NiSi (Pnma), Ir diffusing by the vacancy mechanism, from Ir_Si plus V_Si, ground-state pair has Ir moved to the Ni sublattice, lattice parameters b < a < c by PBEsol on r2SCAN geometries (remark: not checked against measurements; the host rearranges differently round the pair and the lone vacancy) => solute-vacancy binding energy (positive if they attract) 0.85 eV
ScAl (Pm-3m), Co diffusing by the vacancy mechanism, substituting for Sc, as a complex with a vacant Sc site by r2SCAN meta-GGA (remark: not checked against measurements; the whole cell distorts, so it may depend on the cell's size; may not be converged with the cell's size) => solute-vacancy binding energy (positive if they attract) 0.11 eV